DFT results

Task: estimate the PBEsol+SOC result for tetragonal TiGeSb (P4/nmm, no. 129).
Answer: plasma energy 3.9 eV, root mean square Fermi speed 0.50 ×10⁶ m/s, states of both spins at Fermi level 0.43 per eV per atom, electron phonon coupling lambda 0.29, transport electron phonon coupling 0.31 and phonon energy below which half of the transport coupling lies 22 meV

Q: What does r2SCAN give for orthorhombic BaNi2P4?
A: The plasma energy is 3.5 eV, the root mean square Fermi speed is 0.55 ×10⁶ m/s, the coupling weighted logarithmic mean phonon energy is 25 meV, the coupling weighted root mean square phonon energy is 33 meV, the lambda times mean square phonon energy is 310 meV² and the phonon energy below which half of lambda lies is 32 meV.

Task: estimate the r2SCAN result for Y2BiSb (R-3m).
Answer: plasma energy 2.1 eV, root mean square Fermi speed 0.69 ×10⁶ m/s, coupling weighted logarithmic mean phonon energy 14 meV, coupling weighted root mean square phonon energy 16 meV, lambda times mean square phonon energy 26 meV² and phonon energy below which half of lambda lies 18 meV

Q: What does PBEsol+SOC give for tetragonal Sr2Pb3 (P4/mbm, no. 127)?
A: The plasma energy is 3.0 eV, the root mean square Fermi speed is 0.50 ×10⁶ m/s, the states of both spins at Fermi level is 0.48 per eV per atom, the electron phonon coupling lambda is 0.64, the transport electron phonon coupling is 0.65 and the phonon energy below which half of the transport coupling lies is 4.9 meV.